First-principles data

With the RPA on formation and cohesion (on PBEsol's orbitals), we obtain for rhombohedral BaTiO3 (R3m) a cohesive energy E_coh from ACFDT-RPA of 6.00 eV per atom. Calculations on B6P (R-3m, No. 166) with the RPA on formation and cohesion (on PBEsol's orbitals) yield a cohesive energy E_coh from ACFDT-RPA of 5.52 eV per atom and a RPA energy of formation ΔEf of -0.33 eV per atom. Measurements on it find a formation enthalpy of -129.7 kJ/mol (298 K, from white phosphorus; uncertainty up to 25 kcal/mol; assumed Debye temperature used, vapour equilibrium). Calculations on carbon nitride imide (C2HN3) with the RPA on formation and cohesion (on PBE's orbitals) yield a cohesive energy E_coh from ACFDT-RPA of 4.80 eV per atom and a RPA energy of formation ΔEf of 0.33 eV per atom.